Computed values

DFT (r2SCAN) gives V2RhC (space group R-3m) a N_3d(E_F) of V in states/(eV·V atom) of 1.03, a N_4d(E_F) of Rh in states/(eV·Rh atom) of 0.95 and a N_2p(E_F) of C in states/(eV·C atom) of 0.054. DFT (r2SCAN) gives ErIr2Si2 (space group No. 139) a N_5d(E_F) of Er in states/(eV·Er atom) of 0.54, a N_5d(E_F) of Ir in states/(eV·Ir atom) of 0.30 and a N_3p(E_F) of Si in states/(eV·Si atom) of 0.19. DFT (r2SCAN) predicts that SrMgPt2Ge2 (space group No. 164) has a N_4d(E_F) of Sr in states/(eV·Sr atom) of 0.29, a N_5d(E_F) of Pt in states/(eV·Pt atom) of 0.26, a N_4s(E_F) of Ge in states/(eV·Ge atom) of 0.033 and a N_4p(E_F) of Ge in states/(eV·Ge atom) of 0.58. DFT (r2SCAN) gives La3AgIn3Ge2 (space group P-62m) a N_5d(E_F) of La in states/(eV·La atom) of 0.80, a N_4f(E_F) of La in states/(eV·La atom) of 0.092, a N_4d(E_F) of Ag in states/(eV·Ag atom) of 0.14, a N_5s(E_F) of In in states/(eV·In atom) of 0.096, a N_5p(E_F) of In in states/(eV·In atom) of 0.31 and a N_4s(E_F) of Ge in states/(eV·Ge atom) of 0.029. DFT (r2SCAN) gives MoNi5Pt6 (space group No. 65) a N_4d(E_F) of Mo in states/(eV·Mo atom) of 0.70, a N_3d(E_F) of Ni in states/(eV·Ni atom) of 1.29 and a N_5d(E_F) of Pt in states/(eV·Pt atom) of 0.54. DFT (r2SCAN) predicts that Sc8PtAl2 (space group No. 71) has a N_3d(E_F) of Sc in states/(eV·Sc atom) of 0.68, a N_5d(E_F) of Pt in states/(eV·Pt atom) of 0.10 and a N_3p(E_F) of Al in states/(eV·Al atom) of 0.20. DFT (r2SCAN) gives EuPdAl4Si2 (space group P4/mmm) a N_5d(E_F) of Eu in states/(eV·Eu atom) of 0.27, a N_4f(E_F) of Eu in states/(eV·Eu atom) of 0.25, a N_4d(E_F) of Pd in states/(eV·Pd atom) of 0.043, a N_3p(E_F) of Al in states/(eV·Al atom) of 0.14 and a N_3p(E_F) of Si in states/(eV·Si atom) of 0.18. r²SCAN+U+rVV10 predicts that Ca4Cu3Am2O8Cl4 (space group No. 139) has a N_3d(E_F) of Ca in states/(eV·Ca atom) of 0.004, a N_3d(E_F) of Cu in states/(eV·Cu atom) of 0.22, a N_6d(E_F) of Am in states/(eV·Am atom) of 0.017, a N_5f(E_F) of Am in states/(eV·Am atom) of 1.44, a N_2p(E_F) of O in states/(eV·O atom) of 0.089 and a N_3p(E_F) of Cl in states/(eV·Cl atom) of 0.004. DFT (r2SCAN) gives Zr3RuB7 (space group No. 63) a N_4d(E_F) of Zr in states/(eV·Zr atom) of 0.56, a N_4d(E_F) of Ru in states/(eV·Ru atom) of 0.88 and a N_2p(E_F) of B in states/(eV·B atom) of 0.11. DFT (r2SCAN) predicts that Y2Rh3PtGe4 (space group P-4m2) has a N_4d(E_F) of Y in states/(eV·Y atom) of 0.53, a N_4d(E_F) of Rh in states/(eV·Rh atom) of 0.37, a N_5d(E_F) of Pt in states/(eV·Pt atom) of 0.23, a N_4s(E_F) of Ge in states/(eV·Ge atom) of 0.019 and a N_4p(E_F) of Ge in states/(eV·Ge atom) of 0.27. DFT (r2SCAN) predicts that Mg3Rh (space group No. 185) has a N_4d(E_F) of Rh in states/(eV·Rh atom) of 0.36. DFT (r2SCAN) gives La2RhPt6B (space group No. 166) a N_5d(E_F) of La in states/(eV·La atom) of 0.34, a N_4f(E_F) of La in states/(eV·La atom) of 0.047, a N_4d(E_F) of Rh in states/(eV·Rh atom) of 1.07, a N_5d(E_F) of Pt in states/(eV·Pt atom) of 0.47 and a N_2p(E_F) of B in states/(eV·B atom) of 0.40. DFT (r2SCAN) gives LaCuSb (space group No. 187) a N_5d(E_F) of La in states/(eV·La atom) of 1.59, a N_4f(E_F) of La in states/(eV·La atom) of 0.075, a N_3d(E_F) of Cu in states/(eV·Cu atom) of 0.11, a N_5s(E_F) of Sb in states/(eV·Sb atom) of 0.007 and a N_5p(E_F) of Sb in states/(eV·Sb atom) of 0.092. DFT (r2SCAN) gives Ti4Ni2N (space group No. 227) a N_3d(E_F) of Ti in states/(eV·Ti atom) of 0.98, a N_3d(E_F) of Ni in states/(eV·Ni atom) of 0.54 and a N_2p(E_F) of N in states/(eV·N atom) of 0.020. DFT (r2SCAN) gives Ni4PtGa (space group No. 74) a N_3d(E_F) of Ni in states/(eV·Ni atom) of 1.02, a N_5d(E_F) of Pt in states/(eV·Pt atom) of 0.58, a N_4s(E_F) of Ga in states/(eV·Ga atom) of 0.044 and a N_4p(E_F) of Ga in states/(eV·Ga atom) of 0.19. DFT (r2SCAN) gives Y4GaC2Bi (space group No. 187) a N_4d(E_F) of Y in states/(eV·Y atom) of 0.16, a N_4s(E_F) of Ga in states/(eV·Ga atom) of 0.032, a N_4p(E_F) of Ga in states/(eV·Ga atom) of 0.41, a N_2p(E_F) of C in states/(eV·C atom) of 0.032, a N_6s(E_F) of Bi in states/(eV·Bi atom) of 0.012 and a N_6p(E_F) of Bi in states/(eV·Bi atom) of 0.36.